DFT results

Crystal, System, Functional, Remark, Result
polar Pca2₁ phase of ZrO2 with 3.12 cat.% La and 3.12 cat.% Nb, "stress-free, one quasi-random Zr30LaNbO64 cell, uniform polarization reversal through the tetragonal structure", HSE06 on r2SCAN+rVV10 geometries, not checked against measurements, switching barrier Eb 33.7 meV per formula unit
polar Pca2₁ phase of ZrO2 with 12.5 cat.% In and 12.5 cat.% Nb, "stress-free, one quasi-random Zr24In4Nb4O64 cell, uniform polarization reversal with the polar and spacer layers swapping roles", DFT-r2SCAN, not checked against measurements, "switching barrier Eb 32.9 meV per formula unit; reaction energy of polarization switching, E_final − E_initial, without dopant rearrangement 1.4 meV per formula unit; c-axis spontaneous polarization, half the polarization change on switching 49.7 μC/cm2"
wz-Ga0.75Sc0.25N with a cation-site Lu concentration of 16.7%, "stress-free, one quasi-random Ga28Sc12Lu8N48 cell, lowest unconstrained path found for polarization reversal in 48 formula units", r2SCAN+rVV10, not checked against measurements, switching barrier Eb 67.3 meV per formula unit
"Pca2₁ ZrO2 with 6.25% Y on cation sites, compensated by vacancies on 1.56% of O sites", "(111) film at -2% biaxial strain, one quasi-random Zr30Y2O63 cell, uniform polarization reversal through the tetragonal structure", DFT-r2SCAN, not checked against measurements, "switching barrier Eb 27.6 meV per formula unit; reaction energy of polarization switching, E_final − E_initial, without dopant rearrangement 15.8 meV per formula unit; c-axis spontaneous polarization, half the polarization change on switching 48.8 μC/cm2"